Compound & Space group & Case & Functional & Remark & Result \\
\hline
bare tetragonal SrTiO3(001), SrO-ended & - & ordered monolayer of the phosphonic acid C4H11O3P (R-PO(OH)2 → RPO3H* + H*, R = butyl, H* on a surface anion) & BEEF-vdW on rev-vdW-DF2 geometries & not checked against measurements; a small difference, which magnifies errors; at one density or more, protons moved, so the layer isn't quite the equation's product & reaction energy per added molecule (on going from 3.30 to 4.95 per nm², negative if favourable) -2.1 eV \\
Zn-Ti co-doped h-BN-like GaN (16.7% Zn, 16.7% Ti of cation sites), constrained to be planar & - & clamped to the wurtzite phase's (0001) plane at +2% biaxial strain, one quasi-random Ga32Zn8Ti8N48 cell & r²SCAN & not checked against measurements & lattice constant a 3.281 Å; lattice constant c 4.784 Å \\
aqueous conversion of [Cu(C2H8N2)(OH)(H2O)]⁺ (square planar, doublet, ligand bound by 2 amine N) to [Cu(C2H8N2)(OH)(H2O)2]⁺ (square pyramidal, doublet, ligand bound by 2 amine N) & - & balanced by liquid water; ligand, in any protonation state: ethylenediamine & ωB97M-V/SMD//B3LYP-D4 with 12 explicit outer waters and a learned potential's vibrations & not checked against measurements; unsure by about 10 kJ/mol & standard Gibbs energy change at 25 °C 7.0 kJ/mol \\
amorphous InGaZnO4 of low density (4.75 g/cm³) & - & O atom (bonded to 1 In, 1 Ga and 1 Zn; 3.00 Å from the defect) at an O vacancy holding two H (charge 0; as two H on metals; the missing O was bonded to 2 In, 1 Ga and 1 Zn; nearest metals In at 2.0 Å, Ga at 2.3 Å, Zn at 2.6 Å, In at 2.6 Å and Zn at 3.5 Å) & r²SCAN & such values missed their lab check; a learned potential made the glass; includes a lasting rearrangement of the glass & quadrupole coupling C_Q of ¹⁷O 4.92 MHz; field-gradient asymmetry η 0.53 \\
a-InZnO (In:Zn = 2:1) & - & Zn atom (bonded to 4 O; 3.76 Å from the defect) at interstitial H (charge -1; as H on metal; nearest metals In at 1.8 Å, In at 1.9 Å, Zn at 2.9 Å, In at 3.0 Å and In at 3.2 Å) & HSE06 on r2SCAN geometries & such values missed their lab check; a learned potential made the glass; usually not the lowest form at this charge & quadrupole coupling C_Q of ⁶⁷Zn 19.2 MHz \\
gold (Au) & Fm-3m, cubic & Si solute & r²SCAN & this method missed its lab check on differences between solutes; this route is in doubt & equilibrium activation energy of diffusion by vacancies, from its most stable site 0.23 eV \\
amorphous SiO2 with a surface OH density of 4.1 nm⁻² & - & band of the rock of CH2 bonded to C and N (mixed with the rock of CH3 bonded to C; one mode per cell) at the reacting site before the step (O)2Hf(NEtMe)2* + H2O → (O)2Hf(NEtMe)(OH)* + HNEtMe (earlier: Hf(NEtMe)4 binds at O-H and loses NEtMe as HNEtMe, then the grafted group loses NEtMe as HNEtMe to another O-H), 1.5 nm² cell & r2SCAN+rVV10 & such values missed their lab check in r2SCAN+rVV10; one small patch, and a learned potential made the glass & harmonic wavenumber 802 cm-1; harmonic wavenumber with D in place of H 594 cm-1 \\
a-InGaO (In:Ga = 1:5) & - & O atom (bonded to 3 Ga; 3.63 Å from the defect) at an O vacancy (charge +2; the missing O was bonded to 3 Ga; nearest metals Ga at 2.1 Å, Ga at 2.4 Å, Ga at 3.0 Å, Ga at 3.1 Å and Ga at 3.6 Å) & HSE06 on r2SCAN geometries & such values missed their lab check; a learned potential made the glass; includes a lasting rearrangement of the glass & quadrupole coupling C_Q of ¹⁷O 5.94 MHz \\
the reactant complex of the gas-phase reaction Ru(C2H5)Cp(CO)2 + Si(OH)3(Si(OH)3) → Ru(Si(OH)3)(C2H5)(CO)2 + Si(OH)3(cyclo[CHCHCHCHCH]) & - & singlet; second reactant: a molecular model of an oxygen vacancy, which is an Si-Si bond; surface modeled: silica & PBE0-D3(BJ)//ωB97X-D3(BJ) & not checked against measurements & enthalpy at 298 K relative to the separated reactants -34.3 kJ/mol \\
gaseous Si(nPr)(OMe)3 & - & name: trimethoxy(propyl)silane & G0W0@ωB97X-D3(BJ)//ωB97X-D3(BJ) & - & binding energy of occupied level 19 (counted from the highest, with levels of like energy grouped) 19.6 eV \\
HfO2 & Pca21 & C on O's site next to Y on Hf's site, charge 0, spin 1/2, on the O site with 4 Hf at a mean 2.18 Å, about C1 symmetry, nucleus: C with 1 O at 1.44 Å, 3 Hf at 2.21 to 2.38 Å and 1 Y at 2.59 Å, part of the defect and with the most spin & r2SCAN on HSE06 geometries & the electron may be partly the host's own; in a test radical the isotropic part was over 25% off the all-electron value & isotropic ¹³C hyperfine coupling a 121 MHz; axial ¹³C hyperfine coupling b (A∥ = a + 2b) 66.6 MHz \\
(0001)-oriented wurtzite Al0.67Sc0.33N between shorted (110)-oriented molybdenum electrodes & - & 8 cation planes thick, ordered alloy with zigzag chains of the rarer cation, bcc Mo strained to fit the film, abrupt single-domain model, polarized from bottom to top, with one N vacancy in the layer of cation plane 5 from the bottom, one per 83 Å², neutral cell & RPBE on r2SCAN+rVV10 geometries & not checked against measurements & vacancy formation energy (relative to N2 at 0 K, uncorrected) 3.68 eV \\
non-crystalline In–Ga–Zn oxide with [In]:[Ga]:[Zn] = 1:4:1 & - & O atom (bonded to 3 Ga; 2.72 Å from the defect) at an O vacancy holding two H (charge +2; as one H on metal and a hydroxyl; the missing O was bonded to 2 Ga and 1 Zn; nearest metals Ga at 1.9 Å, Ga at 2.2 Å, Zn at 2.6 Å, Ga at 3.0 Å and Ga at 3.6 Å) & r²SCAN & not checked against measurements; a learned potential made the glass; without the cell's charged background, about 0.2 eV higher per unit of positive charge; with the core hole its sign may differ & initial-state O 1s binding-energy shift (relative to its element's mean in the defect-free film) 0.92 eV; initial-state O 1s binding-energy shift (relative to the same atom without the defect) 0.79 eV \\
vanadium trialuminide (VAl3) & I4/mmm, tetragonal & D022 structure, in shear on (001) along [010], other stresses relaxed & RPBE & - & true shear stress (at 21% shear strain) 15.1 GPa \\
bond scission in CH3CH2CH2CH3* yielding CH3CH2CH2CH2* + H* on Si-terminated TiSi(210) (axes chosen so that b < c < a) & - & - & harmonic transition-state theory on RPBE//rev-vdW-DF2 & - & log10 of the backward rate constant in s⁻¹ (300 °C, per site at unit coverages) 8.0; log10 of the reaction probability per collision from the gas (300 °C) -16.9 \\
bare Pt(111) & - & surface Pt atom (bonded to 9 Pt, and to Al of the adsorbate; level with the adsorbate-free surface's top heavy atom; one of 3 alike) beside reacted AlEt3 (split into C2H5Al (on Pt) and 2 × C2H5 (on Pt)), coverage 0.94 per nm² & r2SCAN on r2SCAN+rVV10 geometries & other products may be lower & Bader charge of Pt (ground state) -0.45 e; Bader charge of Pt (with the core hole, counting its charge) -0.32 e \\
γ-InSe (R3m) with P on 3.12% of the Se sites (5.3×10²⁰ cm⁻³) & - & bulk layered crystal, periodic array of neutral dopants, site beside 3 In (in its layer's lower half, along z), at the undoped r2SCAN+rVV10 lattice, site symmetry 3m & r2SCAN on r2SCAN+rVV10 geometries & not checked against measurements; another form is close in energy, and other methods may prefer it & change from spin-orbit coupling in the Fermi level's depth in the band (undoped host with as many holes in rigid bands) 0.013 eV \\
bare Pnma-NiSi(010) (shortest cell edge along b) & - & surface Si atom (bonded to 4 Ni and Si, and to P of the adsorbate; 0.1 Å above the adsorbate-free surface's top heavy atom; one of 2 alike) beside intact adsorbed PCl3, coverage 0.89 per nm² & RPBE ΔSCF on r2SCAN+rVV10 geometries & its lab check passed, but had no case like this; the thin slab distorts; the surface is metastable, as it has a lower form; at best metastable, as a reacted form is lower & core-level Si 2p3/2 binding energy (from the Fermi level, calibrated to one measured line) 99.48 eV; core-level Si 2p3/2 binding-energy shift (relative to the substrate's own line) -0.20 eV \\
interstitial H near the a-ZrO2/a-Al2O3 interface & - & 5.8 Å into the amorphous ZrO2 from interface 2, bonded to 1 O at charge +1, bonded to 2 Zr at charge -1 & HISS & one site in one model; a metastable level in HSE06; the H stays a proton, with its electrons on the stack's own atoms; the same calculation in HSE06 missed its lab check & transition level above valence band of amorphous ZrO2 (0/-1) 3.46 eV \\
Zn2SnO4 (P4122) with Ce on 3.12% of the Zn sites (7.7×10²⁰ cm⁻³) & - & periodic array of neutral dopants, site beside 4 O, at the undoped r2SCAN lattice, no spin-orbit coupling & r²SCAN & the same calculation in HSE06 missed its lab check; the relaxation didn't fully converge & calculated change in the band gap (undoped host with as many electrons in jellium) -0.010 eV; rise of the absorption edge (undoped host with as many electrons in jellium) 0.955 eV; optical effective mass (undoped host with as many electrons in jellium) 0.398 m_e; unscreened plasma energy (undoped host with as many electrons in jellium) 1.63 eV \\
non-crystalline In–Ga–Zn oxide with [In]:[Ga]:[Zn] = 4:1:1 & - & O atom (bonded to 4 In; to 3 In without the defect; 3.15 Å from the defect) at an O vacancy (charge +2; the missing O was bonded to 3 In; nearest metals In at 2.3 Å, In at 2.4 Å, In at 2.8 Å, In at 3.6 Å and In at 3.6 Å) & r²SCAN & such values missed their lab check; a learned potential made the glass; includes a lasting rearrangement of the glass; the sign means little, as η is near 1 & quadrupole coupling C_Q of ¹⁷O 2.78 MHz; field-gradient asymmetry η 0.98 \\
a-HfO2/a-InGa3Zn2O8 stack & - & O atom (bonded to 1 H at 0.97 Å and 2 Hf at 2.15 to 2.18 Å; bonded to the added H; 0.1 Å into the amorphous InGa3Zn2O8 from the interface) at an O vacancy with added 2 H (charge +4; 1.0 Å into the amorphous HfO2 from the interface) in a stack & PBEsol ΔSCF on HSE06 geometries & atoms' shifts narrowly missed their lab check; one small model of the interface; includes a wider rearrangement of the stack; the passivant doesn't stay bonded at the defect & core-level O 1s binding-energy shift (relative to the mean line inside the amorphous InGa3Zn2O8 without the defect) 1.42 eV; initial-state part of the O 1s shift (relative to the mean line inside the amorphous InGa3Zn2O8 without the defect) 0.64 eV; final-state (screening) part of the O 1s shift (relative to the mean line inside the amorphous InGa3Zn2O8 without the defect) 0.78 eV \\
Ga2O3 in the amorphous phase & - & O atom (bonded to 3 Ga; 3.56 Å from the defect) at interstitial H (charge +1; as a hydroxyl; nearest metals Ga at 2.5 Å, Ga at 2.5 Å, Ga at 2.6 Å, Ga at 2.8 Å and Ga at 2.8 Å) & LAK on r2SCAN geometries & such values missed their lab check; a learned potential made the glass & quadrupole coupling C_Q of ¹⁷O 5.01 MHz \\
β-Si3N4(0001) with 6.0 NH2 and 6.0 NH per nm² & - & surface N atom (bonded to H and Si, and to Si of the adsorbate; donating an H bond to N; level with the adsorbate-free surface's top heavy atom) beside the adsorbed product of the step N-SiCl3* + N2H4 → N-SiCl2(NHNH2)* + HCl (earlier: SiCl4 binds at N-H and loses Cl as HCl), coverage 0.67 per nm² & PBEsol ΔSCF on r2SCAN+rVV10 geometries & its lab check passed, but had no case like this; the product may have lower forms & core-level N 1s binding energy (from the vacuum level of the adsorbate-free surface, calibrated to one measured line) 401.68 eV; core-level N 1s binding-energy shift (relative to the substrate's own line) 1.13 eV \\